Simulation summary

Q: What does transition-state theory on r2SCAN-D4//PBE0-D3(BJ) give for the gas-phase reaction Ga(tBu)3 + NH3 → Ga(tBu)2(NH2) + isobutane (remark: not checked against measurements; the barrier from the reactants' complex may be much higher)?
A: The log10(k′/s⁻¹), with k′ the pseudo-first-order rate constant at 100 Pa co-reactant and 200 °C is -3.1, the log10(k′/s⁻¹), with k′ the pseudo-first-order rate constant at 100 Pa co-reactant and 300 °C is -2.1 and the log10(k′/s⁻¹), with k′ the pseudo-first-order rate constant at 100 Pa co-reactant and 400 °C is -1.4.

Task: estimate the transition-state theory on PBE0-D3(BJ) result for the gas-phase reaction Si(NEt2)4 + H2S → Si(NEt2)3(SH) + HNEt2 (remark: not checked against measurements; the barrier from the reactants' complex may be much higher).
Answer: log10(k′/s⁻¹), with k′ the pseudo-first-order rate constant at 100 Pa co-reactant and 200 °C -17.4, log10(k′/s⁻¹), with k′ the pseudo-first-order rate constant at 100 Pa co-reactant and 300 °C -14.1 and log10(k′/s⁻¹), with k′ the pseudo-first-order rate constant at 100 Pa co-reactant and 400 °C -11.8

Q: What does transition-state theory on CCSD(T)//PBE0-D3(BJ) give for the gas-phase reaction Pt(MeCp)Me3 + H2 → PtHMe3 + MeCpH (remark: not checked against measurements; the saddle lies below the separated products; a species has a lower, rearranged form; oxidative addition wasn't searched)?
A: The log10(k′/s⁻¹), with k′ the pseudo-first-order rate constant at 100 Pa co-reactant and 200 °C is -15.0, the log10(k′/s⁻¹), with k′ the pseudo-first-order rate constant at 100 Pa co-reactant and 300 °C is -11.7 and the log10(k′/s⁻¹), with k′ the pseudo-first-order rate constant at 100 Pa co-reactant and 400 °C is -9.4.

Q: What does transition-state theory on ωB97M(2)//PBE0-D3(BJ) give for the gas-phase reaction Al(iPr-amd)3 + H2O → Al(OH)(iPr-amd)2 + HiPr-amd (iPr-amd: N,N'-diisopropylacetamidinato) (remark: not checked against measurements; the barrier from the reactants' complex may be much higher)?
A: The log10(k′/s⁻¹), with k′ the pseudo-first-order rate constant at 100 Pa co-reactant and 200 °C is -3.8, the log10(k′/s⁻¹), with k′ the pseudo-first-order rate constant at 100 Pa co-reactant and 300 °C is -2.8 and the log10(k′/s⁻¹), with k′ the pseudo-first-order rate constant at 100 Pa co-reactant and 400 °C is -2.1.